crystal & symmetry & case & method & result \\
\hline
Au₂Al & - & (110)-cut slab, ~8 Å thick, outermost Al replaced by In & DFT (LDA) & density of states within about 0.2 eV of the Fermi energy 0.304 states/eV per atom \\
La₃Bi₂Se(10-10) & P-3m1 & 11.7 Å slab & DFT-PBEsol & nearest-neighbor distance averaged over all atoms 3.058 Å; film thickness measured between the outermost atomic centers 10.61 Å; smallest interatomic separation 2.842 Å \\